We ran HSE06 on a MgBa2B2S6(20-1) slab [C2/m] (S termination above B, from the bulk band edges) and found that its conduction band minimum below the vacuum level is 4.08 eV. When the (0001) surface of K2GeF6 [P-3m1] (ending in K over 3 F, from the bulk band edges) is calculated with r²SCAN, the conduction band minimum below the vacuum level is 1.09 eV. We ran r²SCAN on a Ta2Sr3O8(110) slab [C2/c] (SrO2 termination above O, from the bulk band edges) and found that its conduction band minimum below the vacuum level is 0.41 eV. When a CdMgTe2(010) slab [Pmc2_1] (CdTe termination above MgTe, from the bulk band edges) is calculated with r2SCAN+rVV10, the conduction band minimum below the vacuum level is 3.89 eV.